First-principles data

BaCuSi (space group P213), (201) surface; r²SCAN+rVV10 (remark: on (201), nearest to Ba and Si); activation energy for NH3* dissociation (this run's DFT functional) 0.76 eV; transition state energy E_TS of NH3 cleavage (this trial's XC functional) -0.10 eV; E_ads(dissociated NH3, adjacent fragments, this run's functional) -1.19 eV